Au2Ag (P63/mmc); PBE+D4; calculated band gap 0.00 eV
anatase-type ZrO2 (I41/amd); GW (G0W0@PBE); calculated band gap 5.62 eV; vs measured: ZrO2 (phase not stated): band gap 5.8 eV (indirect)
zinc-blende HgSe (F-43m); PBE+D3(BJ); calculated band gap 0.00 eV; vs measured: band gap 0.0 eV (zero-gap material)
Ca2TeSe (P4/mmm); HSE06 hybrid DFT; calculated band gap 2.37 eV
ilmenite LiNbO3; DFT (PBE); calculated band gap 3.98 eV; vs measured: LiNbO3 (R3c): optical gap 3.8 eV (single crystal, onset of fundamental absorption, approximate)
cesium strontium vanadium oxide (Cs2SrV4O12) (P4/mmm), +3% uniaxial strain along [001]; r2SCAN meta-GGA; calculated band gap 2.92 eV
strontium lead titanium oxide (Sr2PbTi3O9) (P4/mmm), +1% biaxial strain in the (001) plane; DFT (PBE); calculated band gap 1.80 eV
sodium silver chloride (NaAgCl2) (P3m1); DFT-LDA; calculated band gap 1.72 eV
SnSi3C4 (P-43m), +1.6% uniaxial strain along [111], other dimensions held; GW (G0W0@PBE); calculated band gap 2.34 eV
WSbI (P-6m2); DFT (PBE); calculated band gap 0.00 eV
C (Ia-3); DFT (PBEsol); calculated band gap 2.28 eV; vs measured: C (diamond, Fd-3m): band gap 5.5 eV (300 K)
IrCo3GeSi3 (R3), at 7.5 GPa; DFT-LDA; calculated band gap 0.00 eV
Cd4Bi6ICl (C2); r2SCAN meta-GGA; calculated band gap 0.52 eV
magnesium cadmium zinc oxide (Mg3CdZn4O8) (Pm); HSE06@PBE; calculated band gap 3.14 eV
molybdenum ruthenium cobalt silicide (Mo2RuCoSi2) (Pmmm), +1.2% biaxial strain in the (001) plane; DFT (PBE); calculated band gap 0.00 eV
tetragonal PbTiO3 (P4mm); GW (G0W0@PBE); calculated band gap 3.79 eV